DFT results

compound & space group & case & method & remark & result \\
\hline
orthorhombic Fe$_{2}$BC$_{3}$ & Fmm2 & - & DFT (r2SCAN) & doubtful & heat of formation 0.31 eV/atom \\
orthorhombic manganese platinum oxide (MnPt$_{3}$O$_{6}$) & Cmmm & - & r²SCAN+rVV10 & not the ground state & heat of formation -0.99 eV/atom \\
In2O & - & sheet & DFT (PBEsol) & doubtful; without LO-TO splitting & maximum zone-center phonon frequency (no LO-TO splitting) 247 cm^-1 \\
orthorhombic C$_{2}$HCl$_{5}$ & Pnma & under 1 GPa pressure & HSE06+D3 & - & calculated band gap 6.25 eV \\
trigonal strontium zinc telluride (SrZn$_{2}$Te$_{3}$) & P$\bar{3}$m1 & - & DFT (r2SCAN) & - & heat of formation -0.72 eV/atom \\
Pd2PtB2 & C2 & - & mBEEF & - & calculated band gap 0.00 eV \\
Hg6TeS3Se2 & - & sheet & HSE06@PBE & doubtful & CBM depth below vacuum 4.69 eV \\
rhombohedral vanadium boride (VB$_{3}$) & R$\bar{3}$m & -0.8% uniaxial strain parallel to [1$\bar{1}$00] & PET-MAD-S 1.6 (machine-learned potential) & - & volume per atom 7.7 Å³ per atom \\